Task: estimate the hybrid DFT (HSE06) result for a substitutional F impurity at the C site in 4H-silicon carbide [P6$_3$mc, no. 186] (2b site, CN = 4 (Si), d$_{avg}$ = 1.88 Å) (remark: a further charge may be stable).
Answer: maximum stable charge state 3 e and minimum stable charge state -1 e

Task: estimate the r²SCAN with HSE06 band edges result for a substitutional P impurity at the Al site in α-aluminum oxide (remark: a further charge may be stable).
Answer: maximum stable charge state 2 e and minimum stable charge state -4 e

Task: estimate the hybrid DFT (HSE06) result for C on O's site in bixbyite In2O3 [Ia-3] (remark: a further charge may be stable).
Answer: maximum stable charge state 4 e and minimum stable charge state 0.00 e

Q: What does DD-RSH-CAM give for interstitial Cl in rutile MgF2 [P42/mnm] (remark: a lower state may be missing; the guest may have taken a host atom's site; a further charge may be stable; the carriers may be the host's own; a charge may not be stable; this method missed its lab check)?
A: The maximum stable charge state is 3 e.

Task: estimate the hybrid DFT (HSE06) result for Gd on Si's site in alpha-quartz SiO2 [P3221] (remark: the carriers may be the host's own; a charge may not be stable; not checked against measurements).
Answer: maximum stable charge state 3 e

Q: What does r²SCAN with HSE06 band edges give for Cr on Ge's site in zinc-blende GeSi [F-43m] (remark: this method missed its lab check)?
A: The maximum stable charge state is 0.00 e and the minimum stable charge state is -1 e.

Q: What does DD-RSH-CAM give for interstitial Cl in diamond-cubic Ge [Fd-3m] (remark: a lower state may be missing; this method missed its lab check)?
A: The maximum stable charge state is 1 e and the minimum stable charge state is 0.00 e.

Task: estimate the r²SCAN with HSE06 band edges result for a substitutional Y impurity at the Al site in Al$_7$BN$_8$ [Cm, no. 8] (ordered compound, not a random alloy, Wyckoff site 4b, 4 × N at d$_{avg}$ = 1.90 Å) (remark: a further charge may be stable).
Answer: maximum stable charge state 3 e

Task: estimate the DD-RSH-CAM result for a substitutional La impurity at the Ce site in ceria (cerium dioxide) [Fm-3m, no. 225] (remark: this method missed its lab check).
Answer: maximum stable charge state 3 e and minimum stable charge state -1 e

Task: estimate the r²SCAN with HSE06 band edges result for a substitutional La impurity at the Ca site in calcium fluoride [Fm-3m, no. 225] (remark: the carriers may be the host's own; a further charge may be stable; this method missed its lab check).
Answer: maximum stable charge state 1 e

Task: estimate the hybrid DFT (HSE06) result for a substitutional La impurity at the Hf site in HZO [Cmmm, no. 65] (remark: a lower state may be missing; the carriers may be the host's own; a charge may not be stable; a further charge may be stable; not checked against measurements).
Answer: maximum stable charge state 1 e

Q: What does hybrid DFT (HSE06) give for a substitutional C impurity at the N site in beta-silicon nitride (Wyckoff position 2c, coordinated by 3 Si at an average distance of 1.73 Å) (remark: not checked against measurements)?
A: The maximum stable charge state is 1 e and the minimum stable charge state is -1 e.